Simulation summary

Within ωB97M-V/SMD//B3LYP-D4, aqueous Si-N acid hydrolysis of Si(NH₂)F₂-N(SiH₃)₂ (SiN cluster model) with H₃O⁺ (3 further explicit waters, etchant at 1 mol/L, associative path) (remark: this method missed its lab check; in ωB97M-V/SMD it lies below a neighboring minimum, so is no barrier from that side) is found to have a Gibbs energy of the second transition state relative to the separated reactants (H transfer, 25 °C) of -3.6 kJ/mol. substitutional F at the O site in amorphous InGaZnO₄ quenched at 3 K/ps (at an O site originally bonded to Zn at 1.98 Å, In at 2.15 Å, In at 2.17 Å, In at 2.19 Å) was studied in HSE06 (relaxed in HSE06) (remark: a learned potential made the glass; not checked against measurements; one site in one model), where its reaction energy of filling the O vacancy (negative if favourable) (from ½F2, charge 0 when empty and +1 when filled, Fermi level at the conduction band minimum) equals -4.96 eV and its reaction energy of filling the O vacancy (negative if favourable) (from ½F2, charge +2 when empty and +1 when filled, Fermi level at the conduction band minimum) equals -4.45 eV. Within ωB97M-V//r2SCAN+rVV10, MoO₂Cl₂ on hydroxylated wurtzite ZnO(0001) (5.6 bridging OH/nm²) (coverage 0.92 per nm², intact) (remark: not checked against measurements; partly dissociated, with a bond stretched by over 18%; the slab has an unscreened polarization field; a bond of the surface opens) is found to have an adsorption energy (negative if bound) of -3.56 eV. the homogeneous gas reaction in which MoCl₄ and SiH₂Cl₂ swap ligands to yield MoHCl₃ and SiHCl₃ was studied in transition-state theory with Eckart tunneling on PW6B95-D3(BJ)//ωB97X-D3(BJ) (ωB97X-V for some structures) (remark: not checked against measurements), where its log10 of the rate constant in cm³ molecule⁻¹ s⁻¹ (100 °C, high-pressure limit) equals -25.9, its log10 of the rate constant in cm³ molecule⁻¹ s⁻¹ (200 °C, high-pressure limit) equals -23.5, its log10 of the rate constant in cm³ molecule⁻¹ s⁻¹ (300 °C, high-pressure limit) equals -21.9 and its log10 of the rate constant in cm³ molecule⁻¹ s⁻¹ (400 °C, high-pressure limit) equals -20.8. Within r2SCAN+rVV10, the reaction OH(surface) + 1/2 Br2(g) → Br(surface) + 1/2 O2(g) + 1/2 H2(g) on hydroxylated bixbyite In2O3(111), with 3.4 bridging OH per nm², after replacing 2.3 OH per nm² by Br (1.78 nm² cell) (remark: not checked against measurements) is found to have a mean reaction energy (from zero up to this coverage) of 0.86 eV. The band of the O-H stretch of OH bonded to Si (2 modes per cell) on amorphous SiO₂ with a surface OH density of 4.1 nm⁻² (1.5 nm² cell) was studied in r2SCAN+rVV10 (remark: such values missed their lab check in r2SCAN+rVV10; one small patch, and a learned potential made the glass), where its harmonic wavenumber of the band's lowest mode equals 3837 cm-1, its harmonic wavenumber of the band's highest mode equals 3860 cm-1, its harmonic wavenumber (as seen by a field normal to the surface) equals 3858 cm-1 and its harmonic wavenumber (as seen by a field parallel to the surface) equals 3840 cm-1. Within DFT-PBEsol, the band of the bend of H bonded to two Si (one mode per cell) at the reacting site after the step SiH2Cl* → SiH* + HCl(g) (at two bonded surface atoms (Ge-SiH2Cl and Ge-H)) on otherwise H-saturated Si(110) surface (1.3 nm² cell) (remark: not checked against measurements; the product may have lower forms; rough, from few k-points) is found to have an infrared intensity (per cell, summed over both in-plane directions) of 850 km/mol. Within scalar-relativistic r2SCAN, a neutral Pd atom interacting with a neutral Cs atom in vacuum (lowest electronic state found, the interaction energy over the bare nuclei's repulsion) (remark: not checked against measurements) is found to have a screening function (2.4 Å apart) of -0.000122. Within r2SCAN+rVV10//rev-vdW-DF2, CCHCHC* dissociation into CHCHC* and C* on the Al-terminated γ-TiAl(110) surface (remark: the same calculation in rev-vdW-DF2 missed its lab check; the slab's lower magnetic state isn't used) is found to have an activation barrier from the adsorbed reactant of 1.54 eV. Within r2SCAN with HSE06 band edges, a Ti interstitial defect in cubic GaP (remark: a lower state may be missing; less sure for a partly filled d or f shell; a charge may not be stable; an unsure finite-size correction) is found to have a transition level above valence band (+3/+2) of 0.23 eV and a transition level below conduction band (+3/+2) of 2.03 eV. C6H6 adsorbed on Si-terminated hexagonal MoSi2(10-11) was studied in optB88-vdW//rev-vdW-DF2 (remark: the same calculation in rev-vdW-DF2 missed its lab check on binding energies), where its harmonic free energy of adsorption at 10 Pa (200 °C) equals 0.50 eV, its harmonic free energy of adsorption at 10 Pa (300 °C) equals 0.71 eV and its harmonic free energy of adsorption at 10 Pa (400 °C) equals 0.92 eV. the gas-phase dissociation IrOCl → IrCl + O was studied in PBE0-D3(BJ)//ωB97X-D3(BJ) (remark: not checked against measurements), where its bond dissociation energy at 0 K equals 5.07 eV.